Simulation summary

* vacancy-ordered double perovskite potassium hexachlorotitanate(IV), Sr-for-K substitution (SrK), substituted fraction x = 1/8: r²SCAN net spin moment of the cell 1 μB, largest spin moment on one atom 0.235 μB
* Mo2TlO2Cl7 in Pmmn, neutral Cl vacancy (VCl) (site 2 of 3), 24 atoms per supercell: rev-vdW-DF2 calculated widest gap near the Fermi level 1.041 eV, calculated gap between filled and empty levels 0.000 eV
* SrCaMo2O8 in I-4m2, Ta substituting for Mo (site 1 of 2), 1 in 8: HSE lattice constant a 7.554 Å, lattice constant c 6.757 Å, mean distance from the doped site to its 4 nearest neighbours 1.848 Å, change in volume per atom 0.682 %
* W2V(001) slab in I4/mmm, 18.5 Å thick layer: r²SCAN+rVV10+SOC work function 4.34 eV
* Mg6SSe5 in C2/m: GGA-PBEsol bulk modulus 67 GPa
* Al5NiPt2Ru2(110) slab in P4/mmm, 8.6 Å thick layer: HSE density of states within about 0.2 eV of the Fermi level 0.249 states/eV per atom
* Si5C7 in Pm, As-for-Si substitution (AsSi) (site 5 of 5), substituted fraction x = 1/20: r²SCAN lattice constant a 5.318 Å, lattice constant b 3.008 Å, lattice constant c 7.510 Å, mean distance from the doped site to its 3 nearest neighbours 1.919 Å, change in volume per atom 0.377 %
* KRb2At3 in P-3m1, neutral At vacancy (VAt) (next to 3 K and 3 Rb), 24-site supercell, all Δμ = 0 relative to the elemental phases: r²SCAN formation energy 3.82 eV
* Ge3Te4, (001) thin film, about 12 Å thick, with sulfur in place of the outermost tellurium: TM work function 5.13 eV
* Ga4Au3IrLa2 in P-4m2: HSE density of states within about 0.4 eV of the Fermi level 0.429 states/eV per atom
* V2RbCsN4 in F-43m: GGA-PBEsol volume 17.5 Å³/atom
* Ti5Mo3 in P4/mmm: PET-OMAD-S (machine-learned potential) shear modulus (Hill average) 10.83 GPa, Young's modulus (Hill average) 31.65 GPa, elastic constant C11 189.7 GPa, elastic constant C12 111.8 GPa, elastic constant C13 110.2 GPa, elastic constant C33 160.4 GPa